crystal & symmetry & theory & result & measured \\
\hline
RbPaSeS$_{2}$ & P4/mmm & r²SCAN shifted to the HSE06 gap with spin–orbit coupling & ordinary index n$_{o}$ at 589 nm (E ⊥ c) 2.84; refractive index along the c axis at 589 nm 2.97 & - \\
Rb$_{3}$BiCd$_{2}$O$_{6}$ & C2/m & r²SCAN shifted to the HSE06 gap & RI (λ = 589 nm, ⊥ ab plane) 2.00; refractive index n along [100] at λ = 589 nm 2.08; real part of the refractive index for E ∥ b at 589 nm 2.08 & - \\
Tutton salt Tl$_{2}$Mg(SO$_{4}$)$_{2}$·6H$_{2}$O & - & r²SCAN shifted to the HSE06 gap & refractive index at 589 nm at 51° to the c axis 1.63; real part of the refractive index for E ∥ b at 589 nm 1.64; refractive index at 589 nm for light polarized at 35° to a 1.65 & refractive index = 1.5949 (at 589 nm, greatest principal value) \\
AgAuBr$_{4}$ & C2/c & r²SCAN+rVV10 shifted to the HSE06 gap & refractive index at 589 nm at 15° to the c axis 2.77; real part of the refractive index for E ∥ b at 589 nm 2.57; refractive index at 589 nm for light polarized at 43° to a 3.18 & - \\
NaRuO4 & I41/a & r²SCAN shifted to the HSE06 gap & ordinary index n$_{o}$ at 589 nm (E ⊥ c) 2.31; refractive index along the c axis at 589 nm 2.90 & - \\
C$_{16}$H$_{12}$N$_{2}$NiO$_{8}$S$_{4}$ & P$\bar{1}$ & r²SCAN+rVV10 shifted to the HSE06 gap & index of refraction at 589 nm along a principal axis tilted 31° from b 1.60; refractive index at 589 nm for light polarized at 55° to a 1.98; refractive index at 589 nm for light polarized at 46° to a 2.49 & - \\
ZrCuSiAs-type LaMnAsO & - & r²SCAN shifted to the HSE06 gap & ordinary index n$_{o}$ at 589 nm (E ⊥ c) 3.37; refractive index along the c axis at 589 nm 3.09 & - \\
RbTl(SH)2 & I4/m & r²SCAN shifted to the HSE06 gap & ordinary index n$_{o}$ at 589 nm (E ⊥ c) 2.30; refractive index along the c axis at 589 nm 2.26 & - \\
K$_{2}$HBr & Pnma & r²SCAN+rVV10 shifted to the HSE06 gap & refractive index n along [100] at λ = 589 nm 1.63; real part of the refractive index for E ∥ b at 589 nm 1.63; refractive index along the c axis at 589 nm 1.62 & - \\
Fr5NpO6 & C2/m & r²SCAN+rVV10 shifted to the HSE06 gap & refractive index n along [100] at λ = 589 nm 1.95; real part of the refractive index for E ∥ b at 589 nm 1.96; RI (λ = 589 nm, ⊥ ab plane) 1.98 & - \\
C$_{30}$H$_{24}$CuN$_{6}$O$_{10}$S$_{2}$ & P$\bar{1}$ & r²SCAN+rVV10 shifted to the HSE06 gap & refractive index at 589 nm for light polarized at 24° to a 1.76; index of refraction at 589 nm along a principal axis tilted 47° from b 1.79; refractive index at 589 nm at 33° to the c axis 2.15 & - \\
K$_{3}$Sb$_{2}$(NO$_{3}$)$_{2}$F$_{7}$ & C2/m & r²SCAN shifted to the HSE06 gap & refractive index n along [100] at λ = 589 nm 1.53; refractive index along the c axis at 589 nm 1.67; real part of the refractive index for E ∥ b at 589 nm 1.72 & - \\
W₂NbMnLi₄O₁₂ & No. 1 & r²SCAN+U shifted to the HSE06 gap & refractive index at 589 nm at 14° to the c axis 2.24; refractive index at 589 nm for light polarized at 17° to a 2.35; RI (λ = 589 nm, close to the ac-plane normal) 2.36 & - \\
RbNaCd3O4 & Cm & r²SCAN shifted to the HSE06 gap & real part of the refractive index for E ∥ b at 589 nm 2.25; refractive index at 589 nm at 26° to the c axis 2.29; refractive index at 589 nm for light polarized at 19° to a 2.40 & - \\
TlIn$_{2}$NpO$_{8}$ & Cmmm & r²SCAN shifted to the HSE06 gap & refractive index n along [100] at λ = 589 nm 2.41; real part of the refractive index for E ∥ b at 589 nm 2.20; refractive index along the c axis at 589 nm 2.35 & - \\
Ca$_{2}$Al$_{2}$Hf$_{2}$O$_{9}$ & Pbcn & r²SCAN shifted to the HSE06 gap & refractive index n along [100] at λ = 589 nm 1.84; real part of the refractive index for E ∥ b at 589 nm 1.86; refractive index along the c axis at 589 nm 1.82 & - \\
Dy(OH)$_{2}$Cl & P2$_{1}$/m & r²SCAN+rVV10 shifted to the HSE06 gap & index of refraction at 589 nm approximately perpendicular to the bc-plane 1.80; real part of the refractive index for E ∥ b at 589 nm 1.85; refractive index at 589 nm at 5° to the c axis 1.86 & - \\
(NH4)2SnP4O13 & P-1 & r²SCAN+rVV10 shifted to the HSE06 gap & index of refraction at 589 nm along a principal axis tilted 30° from b 1.58; refractive index at 589 nm for light polarized at 29° to a 1.58; refractive index at 589 nm at 31° to the c axis 1.59 & - \\
CsSBr$_{2}$ & C2 & r²SCAN+rVV10 shifted to the HSE06 gap & refractive index at 589 nm for light polarized at 25° to a 1.71; real part of the refractive index for E ∥ b at 589 nm 1.89; refractive index at 589 nm at 24° to the c axis 2.59 & - \\
GeSi$_{3}$ & P$\bar{4}$m2 & r²SCAN shifted to the HSE06 gap & ordinary index n$_{o}$ at 589 nm (E ⊥ c) 3.86; refractive index along the c axis at 589 nm 3.87 & - \\
Rb$_{2}$CuAuS$_{2}$ & C2/m & r²SCAN+rVV10 shifted to the HSE06 gap & real part of the refractive index for E ∥ b at 589 nm 1.86; index of refraction at 589 nm approximately perpendicular to the bc-plane 2.20; refractive index at 589 nm at 4° to the c axis 3.07 & - \\
Tl$_{6}$AtBr$_{5}$ & C2/m & r²SCAN shifted to the HSE06 gap with spin–orbit coupling & refractive index at 589 nm for light polarized at 45° to a 2.66; refractive index at 589 nm at 24° to the c axis 2.69; real part of the refractive index for E ∥ b at 589 nm 2.70 & - \\
FrCo$_{3}$O$_{6}$ & C2/m & r²SCAN+U shifted to the HSE06 gap & RI (λ = 589 nm, ⊥ ab plane) 2.14; refractive index n along [100] at λ = 589 nm 2.69; real part of the refractive index for E ∥ b at 589 nm 2.73 & - \\
C$_{3}$H$_{3}$F$_{3}$NNaO$_{3}$S & Pnma & r²SCAN+rVV10 shifted to the HSE06 gap & refractive index n along [100] at λ = 589 nm 1.51; real part of the refractive index for E ∥ b at 589 nm 1.48; refractive index along the c axis at 589 nm 1.52 & - \\
Ca2MgCl6 & C2/m & r²SCAN+rVV10 shifted to the HSE06 gap & refractive index at 589 nm for light polarized at 34° to a 1.68; real part of the refractive index for E ∥ b at 589 nm 1.71; refractive index at 589 nm at 44° to the c axis 1.72 & - \\
C12H11ClN4O4 & P-1 & r²SCAN+rVV10 shifted to the HSE06 gap & index of refraction at 589 nm along a principal axis tilted 22° from b 1.55; refractive index at 589 nm for light polarized at 34° to a 1.95; refractive index at 589 nm at 38° to the c axis 2.06 & - \\
C$_{28}$H$_{40}$B$_{2}$N$_{8}$Ni & P$\bar{1}$ & r²SCAN+rVV10 shifted to the HSE06 gap & refractive index at 589 nm for light polarized at 45° to a 1.62; index of refraction at 589 nm along a principal axis tilted 37° from b 1.69; refractive index at 589 nm at 47° to the c axis 1.74 & - \\
orthorhombic strontium uranate & - & r²SCAN shifted to the HSE06 gap with spin–orbit coupling & refractive index n along [100] at λ = 589 nm 2.07; real part of the refractive index for E ∥ b at 589 nm 2.03; refractive index along the c axis at 589 nm 2.05 & - \\
CaZn2TeO6 & R3 & r²SCAN shifted to the HSE06 gap & ordinary index n$_{o}$ at 589 nm (E ⊥ c) 1.93; refractive index along the c axis at 589 nm 1.90 & - \\
KCoCrF$_{6}$ & P$\bar{1}$ & r²SCAN+U shifted to the HSE06 gap & refractive index at 589 nm at 60° to the c axis 1.47; refractive index at 589 nm at 50° to the c axis 1.49; refractive index at 589 nm for light polarized at 8° to a 1.49 & - \\
LaNbNi$_{2}$Sn$_{2}$ & Pmn2$_{1}$ & r²SCAN shifted to the HSE06 gap & refractive index n along [100] at λ = 589 nm 4.11; real part of the refractive index for E ∥ b at 589 nm 4.09; refractive index along the c axis at 589 nm 4.12 & - \\
K$_{3}$AgF$_{6}$ & P2$_{1}$/c & r²SCAN shifted to the HSE06 gap & refractive index at 589 nm at 6° to the c axis 1.59; index of refraction at 589 nm approximately perpendicular to the bc-plane 1.60; real part of the refractive index for E ∥ b at 589 nm 1.60 & - \\